r2SCAN ΔSCF on r2SCAN+rVV10 geometries predicts that a surface Ge atom (bonded to 4 Ge; 2.9 Å below the surface's top heavy atom; one of 8 alike) of Ge(100)-(2×1) slab with one OH at the same end of every dimer in a row and one H at the opposite end (remark: a 3p hole stands in for the 3d one) has a core-level Ge 3d5/2 binding energy (from the vacuum level, calibrated to one measured line) of 33.77 eV, a core-level Ge 3d5/2 binding-energy shift (relative to the substrate's own line) of -0.07 eV, an initial-state part of the Ge 3d5/2 shift (relative to the substrate's own line) of -0.09 eV and a final-state (screening) part of the Ge 3d5/2 shift (relative to the substrate's own line) of 0.02 eV.
r2SCAN ΔSCF on r2SCAN+rVV10 geometries predicts that a surface Ge atom (bonded to H and 2 Ge, and to Ge of the adsorbate; level with the adsorbate-free surface's top heavy atom) beside reacted GeCl4 (split into Cl3Ge (on Ge) and Cl (on Si)) on hydrogen-passivated Si0.5Ge0.5(100)-2×1 surface (one H on each dimer atom) (coverage 0.82 per nm²) (remark: its lab check passed, but had no case like this; one random arrangement of the alloy; a 3p hole stands in for the 3d one; other products may be lower) has a core-level Ge 3d5/2 binding energy (from the vacuum level of the adsorbate-free surface, calibrated to one measured line) of 34.06 eV, a core-level Ge 3d5/2 binding-energy shift (relative to the substrate's own line) of 0.43 eV, an initial-state part of the Ge 3d5/2 shift (relative to the substrate's own line) of 0.27 eV and a final-state (screening) part of the Ge 3d5/2 shift (relative to the substrate's own line) of 0.16 eV.